Computed values

Crystal & Space group & Case & Method & Remark & Result \\
\hline
compacted amorphous SiO$_{2}$ & - & reaction Si-O + NH3 → Si-NH2 + H-O of one molecule with one Si-O bond, a single typical 1.62 Å bond between the attacked Si (bound to 4 O) and the leaving O (bound to 2 Si, bond angle 125°) & transition-state theory on r2SCAN+rVV10 & not checked against measurements; the glass is a bond-switching model; other bonds change too; includes the molecule's move from another atom, where it may react more easily; a higher saddle may lie on the way; no tunnelling or back reaction & log10(A/s⁻¹) at 25 °C (ZPE term included in A) 15.5; log10 of the rate constant in s⁻¹ from the pre-reaction complex at 400 °C 2.6; log10(A/s⁻¹) at 400 °C (ZPE term included in A) 14.1; log10 of the rate constant in s⁻¹ from the pre-reaction complex at 900 °C 7.1; log10(A/s⁻¹) at 900 °C (ZPE term included in A) 13.7 \\
bare amorphous InGaZnO$_{4}$ & - & band of the antisymmetric deformation of CH3 bonded to Ga (2 modes per cell) at the reacting site after the step AlMe2* → AlMe* + Me* (earlier: AlMe3 monomer dissociates at its bond to Me), simulation cell of 1.2 nm² & rev-vdW-DF2 & such values missed their lab check in r2SCAN+rVV10; one small patch, and a learned potential made the glass; the product may have lower forms & intensity-weighted mean harmonic frequency 1400 cm-1 \\
amorphous In-Zn oxide (In:Zn = 5:1) & - & O atom (bonded to 3 In and 1 Zn; 2.27 Å from the defect) at interstitial H (charge -1; as H on metal; nearest metals In at 1.8 Å, Zn at 1.9 Å, In at 2.8 Å, Zn at 2.9 Å and In at 2.9 Å) & r2SCAN meta-GGA & such values missed their lab check; a learned potential made the glass; usually not the lowest form at this charge; the sign means little, as η is near 1 & NQCC C_Q for ¹⁷O -2.79 MHz; EFG asymmetry parameter η 1 \\
B1 TaC & - & pair made of substitutional indium on the tantalum site and a tantalum vacancy (In$_{\mathrm{Ta}}$–V$_{\mathrm{Ta}}$), in the most stable geometry along its diffusion pathway & r2SCAN meta-GGA & a rival form or path lies close; not checked against measurements & algebraically smallest eigenvalue of P$_{ij}$, the elastic dipole tensor (positive if the crystal expands) 2.1 eV; intermediate eigenvalue of the elastic dipole tensor (positive for lattice expansion) 4.7 eV; highest principal component of the elastic dipole tensor, P$_{max}$ (positive for expansion of the host) 4.7 eV \\
monoclinic HfO$_{2}$ & - & pair made of substitutional barium on the hafnium site and a fluorine interstitial defect (Ba$_{\mathrm{Hf}}$–F$_{\mathrm{i}}$), charge 0, spin 1/2, about C1 symmetry, nucleus: Hf with 7 O at 2.05 to 2.19 Å, 2.08 Å from the atom with the most spin & PBEsol on HSE06 geometries & a lower, rearranged state exists; the isotropic part lacks core polarization & isotropic hyperfine coupling constant of ¹⁷⁷Hf -18.8 MHz; dipolar ¹⁷⁷Hf hyperfine coupling constant T (A∥ = a$_{iso}$ + 2T) 0.31 MHz \\
A-La$_{2}$O$_{3}$ & - & pair made of substitutional aluminum on the lanthanum site and substitutional yttrium on the lanthanum site (Al$_{\mathrm{La}}$–Y$_{\mathrm{La}}$), charge -1, spin 1/2, about Cs symmetry, nucleus: La with 7 O at 2.41 to 2.94 Å, 3.64 Å from the atom with the most spin, mean of 2 alike & r2SCAN on HSE06 geometries & - & ∫(ρ↑ − ρ↓) dV over the atom's Voronoi cell 0.106 electrons \\
wurtzite GaN & P63mc & Sc on Ga's site next to interstitial N, charge 0, spin 1/2, about C1 symmetry, nucleus: Ga with 4 N at 1.91 to 1.96 Å, 4.39 Å from the atom with the most spin & r2SCAN on HSE06 geometries & the isotropic part lacks core polarization; in a test radical the isotropic part was over 25% off the all-electron value & A$_{iso}$(⁶⁹Ga) 13.9 MHz; axial hyperfine coupling constant b of ⁶⁹Ga (with A∥ = a + 2b) 1.65 MHz \\
Rh(111) with no preadsorbed species & - & band of the C-O stretch of CO bonded to Ni and Rh (2 modes per cell) at the reacting site after the step Ni(CO)4 → Ni(CO)3* + CO*, simulation cell of 1.0 nm² & r2SCAN+rVV10 & such values missed their lab check in r2SCAN+rVV10; the product may have lower forms & minimum harmonic wavenumber among the band's modes 1894 cm-1; harmonic frequency ω of the band's highest-frequency mode 1907 cm-1 \\